DFT results

## perovskite BaTiO3/BaSnO3 (001) superlattice, 3 and 1 cation planes in turn, stress-free
GGA-PBEsol results
remark: not checked against measurements
total energy relative to the perovskite end members (0.75 BaTiO3 + 0.25 BaSnO3): 9.1 meV per formula unit